Computed values

Q: What does r2SCAN give for Ni2CuSi4 (R-3m)?
A: The incompressibility is 152 GPa.